Relaxed structures from a DFT study of the gas-phase ligand exchange VOCl3 + Al(C2H5)3 → VO(C2H5)Cl2 + Al(C2H5)2Cl

They can include metastable forms and fragments. Learned potentials proposed many of the starting structures.

The products' complex (1 Al, 6 C, 3 Cl, 15 H, 1 O and 1 V atoms, singlet), relaxed in ωB97X-D3(BJ):
27
pbc="F F F"
V 0.893 2.03 -0.11
Cl 1.396 2.85 1.773
Cl 1.506 -0.958 1.902
Cl 0.329 3.456 -1.576
O -0.122 0.816 -0.049
Al -0.403 -0.923 0.871
C -0.51 -2.142 -0.659
H -0.854 -3.123 -0.283
H 0.498 -2.334 -1.069
C -1.457 -1.655 -1.769
H -2.473 -1.469 -1.382
H -1.112 -0.704 -2.21
H -1.555 -2.378 -2.597
C 2.504 1.168 -0.829
H 3.195 2.024 -0.928
H 2.789 0.539 0.033
C 2.272 0.386 -2.11
H 1.896 1.029 -2.919
H 1.558 -0.433 -1.949
H 3.225 -0.057 -2.445
C -1.91 -0.502 2.043
H -2.052 -1.36 2.727
H -2.839 -0.449 1.446
C -1.733 0.786 2.861
H -1.666 1.674 2.209
H -2.567 0.968 3.56
H -0.806 0.76 3.458

An intermediate (1 Al, 6 C, 3 Cl, 15 H, 1 O and 1 V atoms, singlet), relaxed in ωB97X-D3(BJ):
27
pbc="F F F"
V 0.47 -0.544 1.947
Cl 0.693 -1.619 3.839
Cl 1.952 -1.892 0.995
Cl 0.059 1.349 2.99
O -0.87 -0.843 1.066
Al -0.689 -0.266 -0.659
C -1.702 1.339 -1.054
H -1.106 1.967 -1.742
H -2.557 0.997 -1.669
C -2.209 2.169 0.134
H -2.846 3.008 -0.191
H -1.381 2.597 0.719
H -2.8 1.558 0.834
C -0.113 -1.662 -1.877
H 0.986 -1.667 -1.967
H -0.496 -1.413 -2.884
C -0.605 -3.056 -1.448
H -1.706 -3.102 -1.382
H -0.292 -3.84 -2.157
H -0.208 -3.331 -0.458
C 1.351 0.8 0.543
H 1.493 0.285 -0.43
H 0.662 1.651 0.441
C 2.718 1.28 1.017
H 3.139 1.995 0.29
H 2.636 1.794 1.985
H 3.422 0.443 1.118
